Computed values

We ran r2SCAN+rVV10, averaged at 300 K on Na3Ba3Bi2Sb [P-62m] and found that its average effective mass of holes is 0.30 m_e. When Ca3PbS4 [R-3m] is calculated with a calculation of effective masses (r2SCAN on HSE06's structure, without spin-orbit coupling), the average effective mass of holes is 0.67 m_e, the electron effective mass for density of states calculations is 1.595 m_e, the lightest principal electron mass is 0.514 m_e, the electron effective mass in the heaviest direction is 1.353 m_e, the splitting between the lowest and next conduction bands at the conduction band minimum is 0.33 eV and the valence-band DOS effective mass is 0.643 m_e. We ran r2SCAN, averaged at 300 K on tetragonal cesium tin iodide and found that its average effective mass of holes is 0.093 m_e. When AgAuI2Cl2 [C2/c] is calculated with r2SCAN+D4, averaged at 300 K, the average effective mass of holes is 2.50 m_e. We ran r2SCAN, averaged at 300 K on KFe2AsSe [Amm2] and found that its average effective mass of holes is 10.22 m_e. When Zn2SbI [I-42d] is calculated with r2SCAN+rVV10, averaged at 300 K, the average effective mass of holes is 0.64 m_e. When Lu2AgCuSe4 [Pmn2_1] is calculated with r2SCAN+D4, averaged at 300 K, the average effective mass of holes is 0.84 m_e. When YTeCl [Pmmn] is calculated with a calculation of effective masses (r2SCAN on HSE06+D3's structure, without spin-orbit coupling), the average effective mass of holes is 0.47 m_e, the electron effective mass for density of states calculations is 2.08 m_e, the lightest principal electron mass is 0.99 m_e, the electron effective mass in the heaviest direction is 1.48 m_e, the splitting between the lowest and next conduction bands at the conduction band minimum is 0.02 eV and the valence-band DOS effective mass is 0.84 m_e. We ran r2SCAN, averaged at 300 K on 3R-AgScO2 and found that its average effective mass of holes is 0.94 m_e. We ran r2SCAN, averaged at 300 K on Sr2Mg(BO3)2 [C2/m] and found that its average effective mass of holes is 1.88 m_e. When Ba2PI [R-3m] is calculated with r2SCAN+rVV10, averaged at 300 K, the average effective mass of holes is 6.42 m_e. We ran r2SCAN+D4, averaged at 300 K on GeCN2 [R-3m] and found that its average effective mass of holes is 0.37 m_e. We ran r2SCAN, averaged at 300 K on Sr3PbS4 [P4/mmm] and found that its average effective mass of holes is 0.28 m_e. We ran r2SCAN, averaged at 300 K on double perovskite Ba2YSbO6 [Fm-3m] and found that its average effective mass of holes is 2.19 m_e. We ran PBE, averaged at 300 K on Tl5Se2I [I4/mcm] and found that its average effective mass of holes is 0.427 m_e. We ran a calculation of effective masses (r2SCAN on HSE06+D3's structure, without spin-orbit coupling) on tetragonal BiOI [P4/nmm] and found that its average effective mass of holes is 0.84 m_e, its electron effective mass for density of states calculations is 0.62 m_e, its lightest principal electron mass is 0.22 m_e, its electron effective mass in the heaviest direction is 4.50 m_e, its splitting between the lowest and next conduction bands at the conduction band minimum is 0.67 eV and its valence-band DOS effective mass is 4.10 m_e.